Simulation summary

GGA-PBEsol gives TiRuTe (space group F-43m) a formation energy of -0.59 eV/atom.

optB86b-vdW gives ThNI (space group P4/nmm, tetragonal) a formation energy of -1.89 eV/atom.

r²SCAN gives Pd4PbAs3 (space group Imm2) a formation energy of -0.34 eV/atom.

r²SCAN+rVV10 gives Bi3GaSe6 (space group I41/amd, tetragonal) a formation energy of -0.43 eV/atom.

r²SCAN predicts that InOBr (space group Pmmn, orthorhombic) has a formation energy of -1.49 eV/atom.

HSE gives Li2HgI4 (space group P-4m2, tetragonal) a formation energy of -0.94 eV/atom.

r²SCAN+rVV10 predicts that Y2AsO4(N3) (space group C2) has a formation energy of -2.09 eV/atom.

r²SCAN predicts that Lu2NiPd (space group Fm-3m) has a formation energy of -0.66 eV/atom.

r²SCAN predicts that Sr2Cu2Ga (space group P-3m1, trigonal) has a formation energy of -0.23 eV/atom.

rev-vdW-DF2 gives LiMgN (space group P4/nmm) a formation energy of -0.59 eV/atom.

r²SCAN+rVV10 predicts that KAsF6 (space group P-1, triclinic) has a formation energy of -2.66 eV/atom.

r²SCAN+rVV10 gives Yb2CdSb2 (space group Cmc21, orthorhombic) a formation energy of -0.92 eV/atom.